Simulation summary

- 4H-silicon carbide, vanadium on the Si site, 4H polytype, charge 0, spin 1/2, on the quasi-cubic site of Si, about Cs symmetry, nucleus: Si with 4 C at 1.87 to 1.90 Å, 3.13 Å from the atom with the most spin, mean of 4 alike: PBEsol on HSE06 geometries (remark: a mean over unlike nuclei or directions; not a gapped ground state in this method) net unpaired spin inside the atomic Voronoi polyhedron 0.008 electrons
- tetragonal zirconium silicate in I4₁/amd, P-F pair (P(Si)–F(O)), charge -1, spin 1/2, about C1 symmetry, nucleus: F with 2 Zr at 2.10 to 2.18 Å, 3 O at 2.32 to 2.40 Å and 1 P at 2.40 Å, part of the defect, 2.18 Å from the atom with the most spin: PBEsol on HSE06 geometries (remark: this charge is never the stable one) net unpaired spin inside the atomic Voronoi polyhedron 0.051 electrons
- monoclinic HfO2 in P21/c, Mg on Hf's site next to interstitial Cu, charge 0, spin 1/2, about C1 symmetry, nucleus: Hf with 7 O at 2.07 to 2.22 Å and 1 Cu at 2.65 Å, 2.65 Å from the atom with the most spin: PBEsol on HSE06 geometries net unpaired spin inside the atomic Voronoi polyhedron -0.004 electrons
- diamond cubic silicon, H-Ag pair (Hᵢ–Ag(Si)), charge 0, spin 1, about C3v symmetry, nucleus: Si with 3 Si at 2.32 to 2.33 Å and 1 Ag at 2.44 Å, with the most spin, mean of 3 alike: r2SCAN on HSE06 geometries (remark: not fully relaxed) net unpaired spin inside the atomic Voronoi polyhedron 0.284 electrons